Computed values

r2SCAN+rVV10 run on slab model of the monoclinic ZrO2 (111) surface (P21/c, free-standing, 5 cation layers), 1 O removed per 49 Å² of each surface, with 2 Cl added in place of each (remark: not checked against measurements) finished: σ_surf along the 7.33 Å cell vector (tension-positive convention) = 2.13 N/m, tension-positive surface stress at right angles to the cell's 7.33 Å side = 1.11 N/m, absolute off-diagonal component of the surface stress tensor, with one axis along the 7.33 Å cell edge = 0.73 N/m